Computed values

* Te2Se (P6_3mc), input geometry: Cmc2_1, No. 36: DFT-LDA total energy with respect to the P63mc structure -0.01 meV atom⁻¹
* 2H-SiC (P63mc), started as wurtzite: MEAM (force field) total energy with respect to the P63mc structure 4.22 meV atom⁻¹
* zinc-blende ZnS (F-43m): TPSS (remark: doubtful: it includes the strain energy of another functional's geometry) total energy with respect to the P63mc structure 0.15 meV atom⁻¹
* Hf-Cu-Sn compound HfCuSn (P-62m): GGA-PBEsol total energy with respect to the P63mc structure 61.55 meV atom⁻¹